| Compound | Functional | Remark | Thermochemical threshold at 0 K [eV] |
|---|---|---|---|
| electron-impact cracking of BCl$_{3}$ gas to BCl$_{2}$⁺ + Cl + 2e⁻ | ωB97M-V//ωB97X-D3(BJ) | not checked against measurements | 12.37 |
| the gas-phase dissociative electron attachment e⁻ + TaHCl4 → TaHCl3 + Cl⁻ | CCSD(T)//ωB97X-D3(BJ) | not checked against measurements | 0.43 |
| gas-phase dissociative ionization e⁻ + Ru(allyl)Br(CO)3 → RuBr(CO)3 + allyl⁺ + 2 e⁻ | PBE0-D3(BJ)//ωB97X-D3(BJ) | not checked against measurements | 10.66 |
| the gas-phase dissociative ionization e⁻ + SnH(NH2) → Sn(NH2) + H⁺ + 2 e⁻ | PBE0-D3(BJ)//ωB97X-D3(BJ) | not checked against measurements | 16.24 |
| gas-phase dissociative ionization e⁻ + MoCp2(OH) → MoCp2⁺ + OH + 2 e⁻ | PBE0-D3(BJ)//ωB97X-D3(BJ) | not checked against measurements | 8.82 |
| gas-phase dissociative ionization e⁻ + IrCp(CO)(PMe3) → Ir(CO)(PMe3) + Cp⁺ + 2 e⁻ | B2GP-PLYP-D3(BJ)//ωB97X-D3(BJ) | not checked against measurements | 12.45 |
| gas-phase dissociative electron attachment e⁻ + MoCp(OMe)2 → MoCp(OMe) + OCH3⁻ | ωB97M-V//ωB97X-D3(BJ) | not checked against measurements | 1.80 |
| gas-phase electron-impact dissociative ionization e + AlH$_{2}$(SH) → AlH$_{2}$⁺ + SH + 2e | r2SCAN-D4//ωB97X-D3(BJ) | not checked against measurements | 11.28 |
| gas-phase electron-impact dissociative ionization e + TaF$_{5}$(AsH$_{3}$) → TaF$_{5}$⁺ + AsH$_{3}$ + 2e | r2SCAN-D4//ωB97X-D3(BJ) | not checked against measurements | 13.74 |
| the gas-phase ion-pair formation e⁻ + SiHMeCl2 → SiHMeCl⁺ + Cl⁻ + e⁻ | B2GP-PLYP-D3(BJ)//ωB97X-D3(BJ) | not checked against measurements | 8.46 |
| the gas-phase dissociative ionization e⁻ + AlOF → AlF + O⁺ + 2 e⁻ | PBE0-D3(BJ)//ωB97X-D3(BJ) | not checked against measurements | 17.78 |
| the gas-phase dissociative electron attachment e⁻ + HfHF3 → HfHF2⁻ + F | r2SCAN-D4//ωB97X-D3(BJ) | not checked against measurements | 6.38 |
| gas-phase dissociative ionization e⁻ + Mo(NtBu)Me2 → Mo(NtBu)Me⁺ + CH3 + 2 e⁻ | B2GP-PLYP-D3(BJ)//ωB97X-D3(BJ) | not checked against measurements; spin-contaminated | 8.95 |
| gas-phase dissociative electron attachment e⁻ + GaMe(NH2) → Ga(NH2) + CH3⁻ | CCSD(T)//ωB97X-D3(BJ) | not checked against measurements | 1.02 |
| the gas-phase ion-pair formation e⁻ + MoO(OH) → MoO⁺ + OH⁻ + e⁻ | B2GP-PLYP-D3(BJ)//ωB97X-D3(BJ) | not checked against measurements; a ground state's spin is unsure | 10.69 |
| the gas-phase dissociative ionization e⁻ + Hf(NMe2)2(OiPr) → Hf(NMe2)2⁺ + OiPr + 2 e⁻ | B2GP-PLYP-D3(BJ)//ωB97X-D3(BJ) | not checked against measurements | 10.84 |